fluorite-type CoSi2 (space group Fm-3m) by DFT-PBEsol -> density of electronic states g(E) within roughly 0.4 eV on either side of the Fermi level 0.352 states/eV per atom
Ga1 In3 O6 (space group R3), neutral In monovacancy (VIn) (site 2 of 3), pure-element reservoirs, 40-atom supercell by PET-OMat-S (machine-learned potential) -> formation enthalpy 7.60 eV